First-principles data

crystal & space group & system & functional & remark & result \\
\hline
rhombohedral Pd2 Ru1 Sc4 Zn1 & R-3m & - & optPBE-vdW & - & DOS within ~0.2 eV of E$_{F}$ 0.600 states/eV per atom \\
hexagonal Ga2 Hf6 Pd1 & P-62m & - & MS2 & - & DOS within ~0.2 eV of E$_{F}$ 0.914 states/eV per atom \\
rhombohedral Cd1 S3 Se1 Zn3 & R3m & - & GGA-PBEsol & - & DOS within ~0.2 eV of E$_{F}$ 0.175 states/eV per atom \\
tetragonal Ag2 Al3 & I4/mmm & at the lattice parameters of Ru$_{2}$Al$_{3}$ & AM05 & - & DOS within ~0.2 eV of E$_{F}$ 0.403 states/eV per atom \\
monoclinic Co3 Cu1 Ni4 & Cm & - & r²SCAN & - & DOS within ~0.2 eV of E$_{F}$ 0.909 states/eV per atom; degree of spin polarisation around E$_{F}$ -69.64 %; maximum atom-resolved spin moment 1.974 μ_B \\
cubic Be1 Fe2 Si1 & Fm-3m & at the lattice parameters of CoFe$_{2}$Si & r²SCAN & - & DOS within ~0.2 eV of E$_{F}$ 1.100 states/eV per atom; average v$_{F}$ 3.215 10⁵ m/s; degree of spin polarisation around E$_{F}$ -68.43 %; maximum atom-resolved spin moment 2.213 μ_B \\
tetragonal Ba2 O1 Sr1 Tl1 & P4/mmm & - & LAK & - & DOS within ~0.2 eV of E$_{F}$ 0.657 states/eV per atom \\
rhombohedral In1 N1 Sc2 & R-3m & - & GGA-PBEsol & - & DOS within ~0.2 eV of E$_{F}$ 0.522 states/eV per atom; average v$_{F}$ 4.438 10⁵ m/s \\
tetragonal Pt$_{2}$Si & - & - & TPSS & - & DOS within ~0.2 eV of E$_{F}$ 0.251 states/eV per atom; average v$_{F}$ 10.45 10⁵ m/s \\
trigonal As1 Cu1 P1 Zr2 & P3m1 & 10 GPa & WC & - & DOS within ~0.2 eV of E$_{F}$ 0.504 states/eV per atom \\
orthorhombic Au5 Cu1 In2 & Pmm2 & - & TM & doubtful: the k-mesh, or the interpolation on it, may be too coarse & DOS within ~0.2 eV of E$_{F}$ 0.327 states/eV per atom \\
monoclinic Re1 S1 Se5 W2 & Cm & +3% biaxial (001) strain at constant perpendicular cell length & r2SCAN+rVV10 & - & DOS within ~0.2 eV of E$_{F}$ 0.535 states/eV per atom \\
tetragonal Ag1 Cu1 & P4/mmm & - & LDA & - & DOS within ~0.2 eV of E$_{F}$ 0.275 states/eV per atom \\
tetragonal Fe5 Ga2 Ge1 & I4/mmm & - & GGA-PBEsol & - & DOS within ~0.2 eV of E$_{F}$ 0.961 states/eV per atom; degree of spin polarisation around E$_{F}$ -32.70 %; maximum atom-resolved spin moment 2.277 μ_B \\
tetragonal Li1 Pd1 V2 & P4/mmm & - & MS1 & - & DOS within ~0.2 eV of E$_{F}$ 0.891 states/eV per atom \\
rhombohedral Co1 Mo6 & R-3m & 1.5 GPa & GGA-PBEsol & - & DOS within ~0.2 eV of E$_{F}$ 0.923 states/eV per atom; degree of spin polarisation around E$_{F}$ -5.68 %; maximum atom-resolved spin moment 1.484 μ_B \\